Computed values

[the study of adsorption in HSE06 (starting from r²SCAN's structures)] ZnGeO3 (space group P3112), (0001) facet (remark: at this coverage): HSE06 ΔE_ads(H) = 1.27 eV
[the study of adsorption in HSE06 (starting from r²SCAN's structures)] In2Ni3Ge (space group P6/mmm), (0001) facet: HSE06 ΔE_ads(H) = -0.79 eV, HSE06 ΔE_ads(S) = -1.31 eV, HSE06 adsorption energy difference ΔE_H* − ΔE_S* = 0.52 eV
[the study of adsorption in HSE06 (starting from r²SCAN's structures)] Ti5CN4 (space group R-3m), (10-110) facet: HSE06 ΔE_ads(H) = 0.17 eV
[the study of adsorption in HSE06 (starting from r²SCAN's structures)] monoclinic Cu2SiS3 (space group Cc), (010) facet, slab: large (remark: at this coverage): HSE06 ΔE_ads(H) = 0.19 eV
[the study of adsorption in HSE06 (starting from r²SCAN+rVV10's structures)] Rb6PtTe2 (space group Immm), (101) surface, slab: large: HSE06 ΔE_ads(H) = -0.27 eV
[the study of adsorption in HSE06 (starting from r²SCAN's structures)] V7Nd8SiO32 (space group I222), (120) facet: HSE06 ΔE_ads(H) = -3.07 eV
[the study of adsorption in HSE06 (starting from r²SCAN's structures)] Ni2Sb (space group P4/nmm), (001) facet: HSE06 ΔE_ads(H) = 0.25 eV, ΔE_ads(CO) at the HSE06 level = -1.32 eV, HSE06 adsorption energy of H relative to that of CO = 1.57 eV
[the study of adsorption in HSE06 (starting from r²SCAN's structures)] In3Ru4Zr6 (space group I4/mmm), (001) facet: HSE06 ΔE_ads(H) = -0.09 eV
[the study of adsorption in HSE06 (starting from r²SCAN's structures)] LiSr2Zn2GaN4 (space group Cm), (010) surface: HSE06 ΔE_ads(H) = -1.49 eV
[the study of adsorption in HSE06 (starting from r²SCAN's structures)] Hf2NiGe2PS (space group P4/nmm), (001) surface: HSE06 ΔE_ads(H) = 0.93 eV, ΔE_ads(CO) at the HSE06 level = -0.44 eV, HSE06 adsorption energy of H relative to that of CO = 1.37 eV
[the study of adsorption in HSE06 (starting from r²SCAN's structures)] W3Mo (space group Fm-3m), (110) surface: HSE06 ΔE_ads(H) = -0.87 eV
[the study of adsorption in HSE06 (starting from r²SCAN's structures)] Ti2CO (space group I41/amd), (100) surface: HSE06 ΔE_ads(H) = -0.13 eV
[the study of adsorption in HSE06 (starting from r²SCAN's structures)] Zn2Au3Y (space group P63/mmc), (0001) facet: HSE06 ΔE_ads(H) = 0.27 eV, ΔE_ads(CO) at the HSE06 level = -0.41 eV, HSE06 adsorption energy of H relative to that of CO = 0.67 eV
[the study of adsorption in HSE06 (starting from r²SCAN's structures)] ZnBeSi2As4 (space group Pc), (010) facet, slab: large: HSE06 ΔE_ads(H) = -0.41 eV
[the study of adsorption in HSE06 (starting from r²SCAN's structures)] TaWAu (space group P4/mmm), (001) surface: HSE06 ΔE_ads(H) = -0.20 eV
[the study of adsorption in HSE06 (starting from r²SCAN+rVV10's structures)] Ag3F2 (space group P63/mmc), (10-10) facet: HSE06 ΔE_ads(H) = -0.48 eV
[the study of adsorption in HSE06 (starting from r²SCAN's structures)] Zn2CuNi (space group P4/mmm), (111) facet: HSE06 ΔE_ads(H) = -0.42 eV, ΔE_ads(CH3) at the HSE06 level = 0.94 eV, HSE06 adsorption energy of H relative to that of CH3 = -1.36 eV
[the study of adsorption in HSE06 (starting from r²SCAN+rVV10's structures)] TiAl3-type Ga3Nb, (112) facet: HSE06 ΔE_ads(H) = -0.32 eV
[the study of adsorption in HSE06 (starting from r²SCAN's structures)] Sn2Pd3S2 (space group R-3m), (0001) facet: HSE06 ΔE_ads(H) = 0.11 eV, ΔE_ads(CO) at the HSE06 level = -0.11 eV, HSE06 adsorption energy of H relative to that of CO = 0.22 eV